[OFR2] HfWMn4 (No. 216), +3% uniaxial strain along [111] (remark: doubtful: the average over energy may be far from the value at the Fermi level itself, and can even change the other way): N(E) within ~0.2 eV of E_F = 1.571 states/eV per atom
[DFT (PBEsol)] Mo3Al (No. 225), on the lattice of Fe3Al: N(E) within ~0.2 eV of E_F = 0.518 states/eV per atom, Fermi-surface average of v_F = 6.308 10⁵ m/s
[DFT (PBEsol)] PdNiSn2 (No. 11), at 6 GPa: N(E) within ~0.2 eV of E_F = 0.270 states/eV per atom
[r2SCAN+rVV10] MgFeSn2O6 (No. 146): N(E) within ~0.2 eV of E_F = 0.494 states/eV per atom, spin polarization near E_F = -96.87 %, maximum site-projected spin moment = 3.588 Bohr magnetons
[DFT (PBEsol)] SnTe (No. 194), started as NiAs type: N(E) within ~0.2 eV of E_F = 0.199 states/eV per atom, Fermi-surface average of v_F = 6.666 10⁵ m/s
[HSE06 hybrid DFT] SnZn4Se5 (No. 139): N(E) within ~0.2 eV of E_F = 0.135 states/eV per atom
[MS-PBEl] VWIn (No. 156), on the lattice of VWAl: N(E) within ~0.2 eV of E_F = 0.248 states/eV per atom, Fermi-surface average of v_F = 5.243 10⁵ m/s
[rev-vdW-DF2] AuIn (No. 62): N(E) within ~0.2 eV of E_F = 0.279 states/eV per atom